Compound  Symmetry  Functional  Result
Zr3STe5  P3m1  rVV10  elastic constant C33 40.77 GPa; elastic constant C44 12.75 GPa; Poisson's ratio (Hill average) 0.247
Cu2ZnI4  P-42m  PBEsol  elastic constant C33 37.98 GPa; elastic constant C44 20.25 GPa; Poisson's ratio (Hill average) 0.289; longitudinal speed of sound in a polycrystal 2.875 km/s; transverse speed of sound in a polycrystal 1.567 km/s; elastic Debye temperature 168.0 K
RbInO2  R-3m  PBEsol  elastic constant C33 169.7 GPa; elastic constant C44 38.75 GPa; Poisson's ratio (Hill average) 0.282; longitudinal speed of sound in a polycrystal 5.030 km/s; transverse speed of sound in a polycrystal 2.771 km/s; elastic Debye temperature 369.9 K
BSi2Bi  I-42d  PBEsol  elastic constant C33 127.4 GPa; elastic constant C44 67.10 GPa; Poisson's ratio (Hill average) 0.260; longitudinal speed of sound in a polycrystal 5.104 km/s; transverse speed of sound in a polycrystal 2.905 km/s; elastic Debye temperature 359.3 K
CdMg4SSe4  I-4m2  PBEsol  elastic constant C33 58.67 GPa; elastic constant C44 22.88 GPa; Poisson's ratio (Hill average) 0.360; longitudinal speed of sound in a polycrystal 4.437 km/s; transverse speed of sound in a polycrystal 2.073 km/s; elastic Debye temperature 235.3 K
Nb2Cr  I4/mcm  PBEsol  elastic constant C33 213.8 GPa; elastic constant C44 24.70 GPa; Poisson's ratio (Hill average) 0.425; longitudinal speed of sound in a polycrystal 5.277 km/s; transverse speed of sound in a polycrystal 1.901 km/s; elastic Debye temperature 255.1 K
TiV2CN2  I4mm  PBEsol  elastic constant C33 574.1 GPa; elastic constant C44 164.0 GPa; Drude plasma energy (mean over directions) 5.808 eV; Drude plasma energy (in the basal plane) 6.911 eV; Drude plasma energy (along c) 2.378 eV; resistivity times mean free path, ρλ (mean over directions) 7.000 10⁻¹⁶ Ω m²
Y4CNO2  I4/mmm  PBEsol  elastic constant C33 358.8 GPa; elastic constant C44 105.9 GPa; Poisson's ratio (Hill average) 0.206; longitudinal speed of sound in a polycrystal 7.234 km/s; transverse speed of sound in a polycrystal 4.402 km/s; elastic Debye temperature 596.7 K
Zr6BSi2  P-62m  PBEsol  elastic constant C33 220.1 GPa; elastic constant C44 81.19 GPa; Poisson's ratio (Hill average) 0.272; longitudinal speed of sound in a polycrystal 6.110 km/s; transverse speed of sound in a polycrystal 3.419 km/s; elastic Debye temperature 431.1 K
NaGaAsH  P3m1  PBEsol  elastic constant C33 34.21 GPa; elastic constant C44 17.79 GPa; Poisson's ratio (Hill average) 0.221; longitudinal speed of sound in a polycrystal 4.159 km/s; transverse speed of sound in a polycrystal 2.490 km/s; elastic Debye temperature 311.4 K
Mg3ZrRh4  P4/mmm  PBEsol  elastic constant C33 219.3 GPa; elastic constant C44 78.35 GPa; Poisson's ratio (Hill average) 0.286; longitudinal speed of sound in a polycrystal 5.512 km/s; transverse speed of sound in a polycrystal 3.017 km/s; elastic Debye temperature 404.2 K
Y3Mg2In  P4/mmm  PBEsol  elastic constant C33 64.85 GPa; elastic constant C44 51.63 GPa; Drude plasma energy (mean over directions) 3.175 eV; Drude plasma energy (in the basal plane) 3.369 eV; Drude plasma energy (along c) 2.746 eV; resistivity times mean free path, ρλ (mean over directions) 16.32 10⁻¹⁶ Ω m²